Simulation summary

the reaction Mo(CH2CHCH2)Cp(CO)2* → Mo(cyclo[CCHCHCHCH])(CH2CHCH2)(CO)2* + H* on Mo(110) precovered with 1.7 (Cp) per nm² (1.75 nm² cell) was studied in rev-vdW-DF2 (remark: this method missed its lab check on clean surfaces' barriers), where its Ea,app (from the gas-phase reactant) equals -3.92 eV and its change in apparent activation energy relative to the clean surface, both measured from the gas phase equals 0.30 eV.